Computed values

Q: What does r²SCAN+rVV10 give for Ru₄NiAu (space group P4/mmm, #123) (remark: doubtful)?
A: The magnetic moment is 0.17 μB per atom.

Q: What does SevenNet-0 (machine-learned potential) give for TiMo₂ (space group Cmcm, #63) (remark: without LO-TO splitting)?
A: The ω_max(Γ) is 235 1/cm.

Q: What does r2SCAN give for VCo₃Zn₂ (space group P4/mmm, #123)?
A: The N(E) within ~0.2 eV of EF is 0.507 states/eV per atom.

Task: estimate the HSE06 result for Al4NAs3 (space group Amm2) (+1% biaxial strain in the (010) plane).
Answer: lowest optical phonon frequency at Γ (imaginary shown as negative) -78.93 1/cm

Task: estimate the r2SCAN result for Nb2CN (space group I41/amd).
Answer: atomic volume 11.0 Å³ per atom

Q: What does r²SCAN+rVV10 give for layered perovskite strontium pyroniobate (space group Cmc2₁, #36)?
A: The theoretical direct gap Eg,dir is 3.397 eV.
Experiment gives it a band gap of 4.1 eV ((110) layered perovskite).

Q: What does HSE06 give for NaGeNO (space group Pmmn)?
A: The atomic volume is 10.2 Å³ per atom.

Q: What does MACE-MPA-0 (machine-learned potential) give for FePdNi (space group I4mm, #107) (remark: without LO-TO splitting)?
A: The ω_max(Γ) is 248 1/cm.